Simulation summary

Calculations on Ru on Al's site in α-Al2O3 (space group R-3c) (charge -2, spin 1/2, about C1 symmetry, nucleus: O with 3 Al at 1.77 to 1.90 Å and 1 Ru at 2.10 Å, 2.1 Å from the atom with the most spin) with r2SCAN on HSE06 geometries (remark: this charge is never the stable one; in a test radical the isotropic part was over 25% off the all-electron value) yield a ¹⁷O isotropic hyperfine coupling constant of -3.36 MHz and an A_dip(¹⁷O) (A∥ = A_iso + 2A_dip) of -1.01 MHz.

Calculations on Ag replacing Hf in HfO4Zr (space group Pc, no. 7) (polar o-phase, (001) planes stacked Hf/Zr/Hf/Zr, q = 0, spin state S = 1/2, local symmetry ~C1) with PBEsol on HSE06 geometries yield a total spin-up minus spin-down population of the Ag atoms of 0.08 electrons, a total spin-up minus spin-down population of the Hf atoms of 0.00 electrons, a total spin-up minus spin-down population of the O atoms of 0.94 electrons and a total spin-up minus spin-down population of the Zr atoms of -0.01 electrons.